| Formula | Symmetry | Method | Result |
|---|---|---|---|
| K6OI2Cl2 | C2/m, No. 12 | r²SCAN+rVV10 | theoretical E_g^dir (with SOC) 2.03 eV |
| Ca2Sn2Se5 | Cmc21, No. 36 | r²SCAN+rVV10 | volume per atom 27 Å³ per atom |
| AuAsSe | P21/c, No. 14 | r²SCAN + spin-orbit coupling | SOC-induced valence-band spin splitting 0.00 meV; coefficient α of the SOC-induced valence-band spin splitting 0.00 eV Å; spin-splitting energy ΔE (CB) 0.00 meV; SOC-induced spin-splitting parameter α (conduction band) 0.00 eV Å |
| MgCdTe2 | Pmn21 | r²SCAN + spin-orbit coupling | SOC-induced valence-band spin splitting 0.00 meV; spin-splitting energy ΔE (CB) 0.00 meV; SOC-induced spin-splitting parameter α (conduction band) 0.09 eV Å |
| RbTl2AuO2 | Pnnm, No. 58 | r²SCAN+rVV10 | electron effective mass along a 0.47 mₑ; electron effective mass along the b axis 0.49 mₑ; electron mass parallel to the c-axis 1.2 mₑ |
| Ba2AcRhO6 | C2/m, No. 12 | r2SCAN | EFG V_zz (Ac) -13.4 ×10²¹ V/m²; actinium electric field gradient (EFG) asymmetry parameter 0.24 |
| Cd5(BO3)3F | Cm | r2SCAN | C44 18.6 GPa; C55 32.8 GPa; C66 36.7 GPa; C15 13.1 GPa; C25 6.4 GPa; C35 5.8 GPa |
| MgTaZn2 | P4/mmm, No. 123 | r2SCAN | ⟨ε_2^inter⟩ (800–2500 nm) 34 |
| Mg2PdIn8 | P4/mmm, No. 123 | r2SCAN | absorption cross section per unit volume of a small sphere in water from 400 to 700 nm 5.5 μm²/μm³; absorption cross section per unit volume of a small sphere in water from 700 to 1350 nm 1.5 μm²/μm³ |
| Cs3MoBr6 | P21/c, No. 14 | r²SCAN+U+rVV10 | heat of formation -1.6 eV per atom |
| Sr2AgCuF8 | P-1, No. 2 | r²SCAN+U | volume per atom 15 Å³ per atom |
| Ba2PdPt4As3 | P-4m2, No. 115 | r2SCAN | barium 5d density of states at the Fermi energy per eV per barium atom 0.30; palladium 4d density of states at the Fermi energy per eV per palladium atom 0.59; platinum 5d density of states at the Fermi energy per eV per platinum atom 0.45; arsenic 4s density of states at the Fermi energy per eV per arsenic atom 0.045; arsenic 4p density of states at the Fermi energy per eV per arsenic atom 0.44 |
| NaVTeO5 | P21/c | r2SCAN | bandgap pressure coefficient α_P -32.8 meV/GPa; theoretical band gap volume deformation potential 1.14 eV; theoretical direct-gap volume deformation potential a_V 1.07 eV; bulk modulus B 34.9 GPa |
| La2CuAl7 | P-4m2, No. 115 | r2SCAN | lanthanum 5d density of states at the Fermi energy per eV per lanthanum atom 0.39; lanthanum 4f density of states at the Fermi energy per eV per lanthanum atom 0.11; copper 3d density of states at the Fermi energy per eV per copper atom 0.063; aluminum 3p density of states at the Fermi energy per eV per aluminum atom 0.17 |
| Na3CeY2O6 | C2/m, No. 12 | r²SCAN+U | average Bader volume of Na 8.7 Å^3; average Bader volume of Ce 18.0 Å^3; average Bader volume of Y 12.6 Å^3; average Bader volume of O 17.2 Å^3 |
| Co2Pt7 | Fmmm | r2SCAN | ρλ along the worst axis 10.8 ×10⁻¹⁶ Ω m²; transport spin polarization 23 % |